Calculated properties

Crystal	Symmetry	Theory	Volume [Å³ per atom]
Zn5O4F2	Amm2	r2SCAN meta-GGA	13.3
Ba2TaNb4O9	P4/mmm	r2SCAN meta-GGA	13.4